First-principles data

- near-interface C dangling bond with three Si back-bonds at SiO2 on both polar faces of 4H-SiC, in model 2, 0.9 Å deep in 4H-SiC, interface 2, C-face (000-1) 4H-SiC/SiO2: HSE06 (remark: one site in one model; one charge is only metastable; this method failed its lab check) vertical level above valence band of 4H-SiC (charge +1 to 0) 0.17 eV, relaxation energy after the vertical transition (charge +1 to 0) 0.42 eV, mass-weighted displacement ΔQ between the charge states (+1/0) 1.0 amu^½ Å